Calculated properties

lone cadmium adatom on suspended monolayer 1H-WSe2 with one oxygen dopant replacing an Se atom of the upper face; RPBE on r²SCAN+rVV10 geometries (remark: not checked against measurements); permeation barrier through the sheet from the upper side, relative to the adsorption site where the atom lands 6.26 eV; energy barrier for penetration through the sheet from below, measured from the landing site 6.34 eV